Computed values

DFT (r2SCAN) predicts that AuAlSSe in I2₁2₁2₁, orthorhombic (at the lattice parameters of AgAlSSe) has a mean distance to the nearest neighbour of 2.365 Å and a mean distance from the Au site to its 4 nearest neighbours of 2.627 Å.

DFT (r2SCAN) predicts that Ga₂BP₃ in I-4m2, tetragonal (at the lattice parameters of Al₂BP₃) has a computed smallest direct gap of 0.993 eV.

DFT (LDA) gives HgPbSe₂ in P-4m2, tetragonal (remark: doubtful: the gap is so narrow that the bands may be crossed or inverted) a computed band gap of 0.0 eV.

rev-vdW-DF2 gives Zr₂NbN₃ in P-3m1, trigonal a density of states within about 0.2 eV of the Fermi level of 0.358 states/eV per atom.

MGGAC predicts that ordered Mg₀.₇₅Hg₀.₂₅Te in P-43m, cubic (uniaxial strain ∥ [001]: +3%) has a computed smallest direct gap of 2.248 eV.

DFT (LDA) predicts that nickel monoaluminide in Pmmn, orthorhombic has a density of states within about 0.2 eV of the Fermi level of 0.596 states/eV per atom and a mean Fermi velocity of 4.755 10⁵ m/s.

rVV10 predicts that TiSTe in P63mc has a lowest optical phonon at the zone centre (negative if imaginary) of 22.95 cm⁻¹.

DFT (r2SCAN) predicts that kesterite Cu2ZnSnSe4 in I-4 (+2% biaxial strain in the (001) plane, other dimensions held) has an energy relative to the unstrained cell of 7.692 meV/atom and a mean in-plane stress, positive in tension of 2.529 GPa.

DFT (r2SCAN) predicts that HfAuGa in F-43m, cubic (biaxially strained by +3% in the (001) plane, cell otherwise fixed) has an energy relative to the unstrained cell of 30.79 meV/atom and a mean in-plane stress, positive in tension of 7.767 GPa.

SCAN predicts that FeZn in Pm-3m has a density of states within about 0.2 eV of the Fermi level of 0.526 states/eV per atom, a mean Fermi velocity of 5.358 10⁵ m/s, a spin polarisation near the Fermi level of -49.38 % and a largest spin moment on one atom of 2.822 μB.

DFT-PBEsol gives silicon ditelluride in I-42d, tetragonal a highest zone-centre vibration of the computed cell of 374.4 cm⁻¹.

DFT (r2SCAN) predicts that LaLuV₂O₈ in I-4m2, tetragonal (biaxially strained by +1% in the (001) plane, cell otherwise fixed) (remark: without LO-TO splitting) has a top optical phonon of 900 cm⁻¹.

DFT-PBEsol gives Heusler ZrCu₂In (at 6 GPa) a bulk modulus of 160 GPa.

LDA+SOC gives MgGeF₄ in Amm2, orthorhombic a hole mass (harmonic mean over directions) of 2.105 m_e.

r2SCAN+D3(BJ) predicts that Li₃RhO₄ in Cmmm, orthorhombic (-1% (010) biaxial strain) has a net moment of 0.0 μB per atom.

hybrid DFT (HSE06) predicts that M-yttrium tantalate (at 4.5 GPa) has a longest distance from O to its first shell of neighbours of 1.938 Å and a change in volume of -2.602 %.

HSE12s gives LuAsO4 in I41/a (on the lattice of LuVO4) a computed smallest direct gap of 6.263 eV.

DFT (r2SCAN) gives TaTiSi₂C₄ in P3m1, trigonal (remark: doubtful) a resistivity at 300 K of 180 μΩ cm.

r2SCAN+D3(BJ)-ATM gives Na3MoO3F3 in R3 (-3% biaxial strain in the (0001) plane) a mean electronic relative permittivity of 2.481, a long-wavelength refractive index (mean over directions) of 1.575 and a birefringence (extraordinary less ordinary index) of -0.093.

hybrid DFT (HSE06) gives W5Ru3 in Pm (on the lattice of W5Mo3) a computed band gap of 0.0 eV.

DFT-PBEsol predicts that KSrHgAs in F-43m, cubic has an elastic constant C44 of 21.63 GPa, a Poisson's ratio (Hill average) of 0.232, a longitudinal speed of sound in a polycrystal of 3.202 km/s, a transverse speed of sound in a polycrystal of 1.892 km/s and an elastic Debye temperature of 204.1 K.

DFT-PBEsol gives Lu3ScHf2C4 in C2 a bulk modulus of 131 GPa.

DFT (r2SCAN) gives AuAgCl6 in R-3 (-1.5% biaxial strain in the (0001) plane) a computed band gap of 0.5 eV.

PET-OMAD-S (machine-learned potential) gives Ge₅SnS₄Se₂ in P-3m1, trigonal (remark: without LO-TO splitting) a top optical phonon of 234 cm⁻¹.